Calculated properties

When Ti₃MoIr₂ (Cmmm) is calculated with r2SCAN, the formation energy is -0.81 eV per atom.

We ran r2SCAN on FePt2 (C2/m) and found that its formation energy is -0.27 eV per atom.

We ran r2SCAN on La₃Zn₂Si₂ (C2/m) and found that its formation energy is -0.62 eV per atom.

We ran r2SCAN on Sr2NiPt3Al4 (P-4m2) and found that its formation energy is -0.90 eV per atom.

When La₃InAl₈ (R3m) is calculated with r2SCAN, the formation energy is -0.38 eV per atom.

We ran r2SCAN+rVV10 on CsTlPbBr₆ (P312) and found that its formation energy is -1.04 eV per atom.

We ran r2SCAN on Mn₄Se₂S₃ (C2/m) and found that its formation energy is -0.91 eV per atom.

When Tl₂ZrTe₃ (P2₁/m) is calculated with r2SCAN+rVV10, the formation energy is -0.71 eV per atom.

We ran r2SCAN+rVV10 on Rh₂S₂BrCl (Cm) and found that its formation energy is -0.68 eV per atom.

We ran r2SCAN+U on RbMoF₄ (P2₁/c) and found that its formation energy is -2.92 eV per atom.

We ran r2SCAN+rVV10 on Sr₂InSbP (P2₁/m) and found that its formation energy is -0.93 eV per atom.

When PuSeBr (Pmmn) is calculated with r2SCAN+rVV10, the formation energy is -1.88 eV per atom.

When SrGe2As2 (R-3m) is calculated with r2SCAN+rVV10, the formation energy is -0.48 eV per atom.

When Pd₁₂GaBi₃ (P4/mmm) is calculated with r2SCAN, the formation energy is -0.29 eV per atom.

When C4H4AgN3O2 (Pca21) is calculated with r2SCAN+rVV10, the formation energy is -0.24 eV per atom.

When LaTaON2 (P21/c) is calculated with r2SCAN, the formation energy is -2.24 eV per atom.

When Ra₃Y₂MoO₉ (P3̄m1) is calculated with r2SCAN, the formation energy is -3.13 eV per atom.

When MnSb₂S₄ (C2/m) is calculated with r2SCAN+rVV10, the formation energy is -0.53 eV per atom.

We ran r2SCAN on AgCuGaF₆ (C2/c) and found that its formation energy is -2.14 eV per atom.

When La2Mn2Si2C (C2/m) is calculated with r2SCAN, the formation energy is -0.54 eV per atom.

We ran r2SCAN on Ca₂Ru₂B₂C (C2/m) and found that its formation energy is -0.33 eV per atom.

We ran r2SCAN+rVV10 on Hg₃PI₃ (Pm) and found that its formation energy is -0.22 eV per atom.

When BiCoF₅ (C2/c) is calculated with r2SCAN+U, the formation energy is -2.45 eV per atom.

When ZrCo2Zn (P4/mmm) is calculated with r2SCAN, the formation energy is -0.13 eV per atom.